We ran RPBE on r²SCAN geometries on Ni migration by the interstitial mechanism in W (space group Pm-3n) (remark: the same calculation in r2SCAN missed its lab check) and found that its highest transition-state energy, with the substitutional dopant as the zero of energy is 4.66 eV.